{"formula": "Cu2MgSnTe4", "sg": "I-42m, no. 121", "case": "face: (0 0 1)", "xc": "a learned potential, on slabs that it relaxed and DFT didn't", "Wulff-averaged surface energy from slabs optimized by a machine learning interatomic potential without DFT relaxation [J m⁻²]": 0.49, "fractional contribution of the dominant facet family to the Wulff surface area, using MLFF-relaxed rather than DFT-relaxed slabs [%]": 27, "Wulff shape flatness (MLIP-relaxed slabs, no DFT relaxation)": 1.4, "equilibrium crystal shape (ECS) elongation from MLFF-relaxed slabs without DFT relaxation": 1, "equilibrium morphology sphericity (slabs optimised by ML potential, not by DFT)": 0.94, "{001} contribution to the surface area of the equilibrium crystal shape (ECS), from slabs optimized with an ML potential rather than DFT [%]": 27}
{"formula": "Y4Co4Ga", "sg": "C2/m, no. 12", "xc": "a learned potential, on slabs that it relaxed and DFT didn't", "Wulff-averaged surface energy from slabs optimized by a machine learning interatomic potential without DFT relaxation [J m⁻²]": 1.51, "fractional contribution of the dominant facet family to the Wulff surface area, using MLFF-relaxed rather than DFT-relaxed slabs [%]": 15, "Wulff shape flatness (MLIP-relaxed slabs, no DFT relaxation)": 1.159, "equilibrium crystal shape (ECS) elongation from MLFF-relaxed slabs without DFT relaxation": 1.05, "equilibrium morphology sphericity (slabs optimised by ML potential, not by DFT)": 0.96}